DFT results

crystal; space group; system; functional; remark; result
Ga8SnGeO16; #2; -1% biaxial strain in the (010) plane; r2SCAN meta-GGA; doubtful; hole mass (harmonic mean over directions) 3.205 m_e
Al2PBr; R-3m; at 1.5 GPa; DFT (PBE); -; change in volume -2.933 %
MgZnO2; #156; +1.6% biaxial strain in the (0001) plane; PET-OMat-S+D3(BJ) (machine-learned potential); -; volume 12.1 Å³ per atom
Ge2InScTe5; P3m1; -; MS2; -; density of states within about 0.2 eV of the Fermi level 0.396 states/eV per atom